Simulation summary

At the r2SCAN level, LuNiSi3 (space group Cmmm, #65) shows a phonon-limited resistivity at 300 K of 24.2 μΩ cm.
According to PBEsol, Mo2C (space group P-31m, #162) has a phonon-limited resistivity at 300 K of 40.8 μΩ cm. Experimentally, Mo2C (phase not stated) has a resistivity of 57 μΩ cm.